* SrCaNCl (R-3m, No. 166): LDA (remark: doubtful: it includes the strain energy of another functional's geometry) energy of formation -1.78 eV per atom
* Ag2CdGeO4 (I-4, No. 82): PBEsol energy of formation -0.89 eV per atom
* SrCa2AuN (P4/mmm, No. 123): r²SCAN calculated band gap 0.00 eV
* ordered InP0.25Sb0.75 (Amm2, No. 38): PET-OMAD-S (machine-learned potential) energy of formation -0.07 eV per atom
* Ni2SnO4 (Fd-3m, No. 227): LDA (remark: not the ground state; doubtful: it includes the strain energy of another functional's geometry) energy of formation -1.17 eV per atom
* ScZrO (P4/nmm, No. 129): SevenNet-0 (machine-learned potential) volume 15.5 Å³ per atom
* Sr6SeSTe4 (C2/m, No. 12): PBEsol (remark: without LO-TO splitting) top optical phonon 191 cm⁻¹
* TiS2Br2 (C2/m, No. 12): r²SCAN+D3(BJ)-ATM volume 24.3 Å³ per atom
* KSnH (Ama2, No. 40), (001) biaxial strain, ε = -3%: HSE06 lattice constant a 4.523 Å, lattice constant b 12.75 Å
* ordered Mg0.2Cd0.2Zn0.6O (R3m, No. 160): MACE-MPA-0+D3(BJ) (machine-learned potential) lowest optical phonon at the zone centre (negative if imaginary) 39.24 cm⁻¹
* Ag2BC2 (I4/mmm, No. 139), at the lattice parameters of Mg2BC2: HSE12 calculated band gap 0.00 eV
* IrNiCuAl3 (P4mm, No. 99): PBEsol energy of formation -0.61 eV per atom
* Pd3In (Pmm2, No. 25): PBEsol resistivity at 300 K 12.7 μΩ cm
* ReRh2 (Cmcm, No. 63), pressurized to 7.5 GPa: HSE06 volume 13.4 Å³ per atom
* YScIn2N4 (I4/mmm, No. 139), pressurized to 8 GPa: HSE06 lattice constant a 4.621 Å, lattice constant c 9.199 Å, density 7.094 g/cm³, mean distance to the nearest neighbour 2.268 Å
* Ag2GeSeTe (P21/m, No. 11): LDA (remark: doubtful: it includes the strain energy of another functional's geometry) energy of formation 0.02 eV per atom